Computed values

Compound; Space group; Case; Method; Remark; Result
zirconium; No. 194; tantalum impurity atoms dissolved; optB86b-vdW on r2SCAN geometries; the same calculation in r2SCAN missed its lab check on differences between solutes; equilibrium activation energy of diffusion by vacancies, from its most stable site 2.94 eV
aqueous conversion of [Zn(HS)(H2O)4]⁺ (distorted trigonal bipyramidal, singlet) to [Zn(HS)(H2O)3]⁺ (tetrahedral, singlet); -; "balanced by liquid water; ligand, in any protonation state: sulfide"; LC-ωPBE-D3(BJ)/SMD//B3LYP-D4 with no outer waters; not checked against measurements; standard Gibbs energy change at 25 °C -5.5 kJ/mol
ZrO2:Co (Pca2₁, 6.25% cation-site substitution, 3.12% of O sites vacant for charge balance); -; stress-free, one quasi-random Zr30Co2O62 cell, uniform polarization reversal through the tetragonal structure; r2SCAN+rVV10; not checked against measurements; "energy of the reversed state relative to the start, with the dopants left in place 15.0 meV per formula unit; spontaneous polarization (half the charge switched along c) 44.8 μC/cm²"
formation of TeH(GeH3) and GeH2Br(OH) from HBr and Te(GeH3)(GeH2OH) in aqueous solution; -; undissociated molecules at 1 mol/L in pure water, no explicit solvent; LC-ωPBE-D3(BJ)/SMD//B3LYP-D4; checked against only a few measurements; Gibbs energy of reaction at 25 °C -24.8 kJ/mol
clean RuAl(110) surface; -; C atom (bonded to 3 H and B) of intact adsorbed BMe3, coverage 1.00 per nm²; RPBE ΔSCF on r2SCAN+rVV10 geometries; its lab check passed, but had no case like this; core-level C 1s binding energy (from the Fermi level, calibrated to one measured line) 283.40 eV
the reaction TiCl4* → TiCl3* + Cl* on N/Ti-terminated TiN(100); -; -; harmonic transition-state theory on RPBE//rev-vdW-DF2; -; "log10 of the forward rate constant in s⁻¹ (200 °C) 1.3; log10 of the forward rate constant in s⁻¹ (300 °C) 3.4; log10 of the forward rate constant in s⁻¹ (400 °C) 4.9; log10 of the backward rate constant in s⁻¹ (300 °C, per site at unit coverages) 7.9; log10 of the reaction probability per collision from the gas (300 °C) 0.0"
an isolated pair of neutral C and K atoms; -; lowest electronic state found, classical scattering by the repulsive part of the potential, by centre-of-mass energy; scalar-relativistic MP2; not checked against measurements; "momentum-transfer cross section (at 100 eV) 2.06 Å²; momentum-transfer cross section (at 300 eV) 1.13 Å²; momentum-transfer cross section (at 1000 eV) 0.452 Å²; momentum-transfer cross section (at 3000 eV) 0.174 Å²"
aluminum; No. 225; (111) cleavage through a layer of substitutional Ni on Al sites, 3.63 Ni per nm² or 1 per 4 primitive cells of the plane, neutral cell, cut between atomic planes 2.30 Å apart, with Ni in the crystal before cleaving; r2SCAN meta-GGA; -; "Bader charge of Ni -1.10 e; shortest Ni-Al distance 2.7 Å; expansion normal to the sheet -0.21 Å"